First-principles data

AsP₃ (No. 146) / LDA / calculated widest band gap in the vicinity of the Fermi level: 1.043 eV / calculated occupied-unoccupied gap: 1.043 eV